Crystal  Space group  System  Theory  Remark  Site energy E$_{site}$ in cubic (ABC) stacking at a distance of 0.9 Å from the central plane of the fault in the anion-face direction [eV]  Site energy at 1.6 Å from the fault center toward the cation face (cubic stacking) [eV]
SiC  #186  one C atom replacing Si at a (6,2) stacking fault (double Shockley type) on the (0001) plane, 4H polytype, Zhdanov numbers counted towards the Si face, charge 0, relative to its cubic site in the bulk  HSE06 on r2SCAN geometries (VASP)  not checked against measurements  0.008  0.010